Computed values

## BeSiP2 in I-42d
DFT (r2SCAN) results
remark: signs depend on the cell's orientation
ions' part of the Pockels coefficient (r63): 0.24 pm/V
ions' part of the Pockels coefficient (r41): 0.27 pm/V

## LiBa$_{2}$Fe$_{2}$N$_{3}$ in #15
DFT (r2SCAN) results
rms displacement at 298 K (Fe, a): 0.086 Å
rms displacement at 298 K (Fe, b): 0.081 Å
rms displacement at 298 K (Fe, c): 0.091 Å
rms displacement at 298 K (N, a): 0.105 Å
rms displacement at 298 K (N, b): 0.090 Å
rms displacement at 298 K (N, c): 0.109 Å

## K$_{4}$Na$_{2}$TeO$_{6}$ in #14
DFT (r2SCAN) results
highest polar longitudinal frequency: 630 cm-1

## VO2 in I4/m
r²SCAN+U results
highest phonon frequency: 826 cm-1
highest longitudinal phonon frequency at gamma: 812 cm-1
mean phonon frequency: 407 cm-1
Debye temperature of the mean phonon frequency: 782 K
widest phonon gap: 0 cm-1
zero point energy: 75.8 meV/atom
lab value: VO2 (phase not stated): Debye temperature = 750 K (150 to 300 K, calorimetric, heat capacity)